First-principles data

HSE06 predicts that an interstitial Zn atom in 4H-SiC (4H host, defect charge +2) has a shortest Zn–C distance around Zn (×4) of 1.94 angstrom, a force constant k of the Zn–C stretch (4 nearest C atoms) of 11.6 eV/Å², a shortest Zn–Si distance around Zn (×6) of 2.34 angstrom and a force constant k of the Zn–Si stretch (6 nearest Si atoms) of 8.1 eV/Å².